{"compound": "trigonal Ta5AlC6", "space_group": "P-3m1, trigonal", "method": "PET-OMat-S (machine-learned potential)", "remark": "without LO-TO splitting", "highest phonon wavenumber at q = 0 (without LO–TO splitting) [cm^-1]": 699}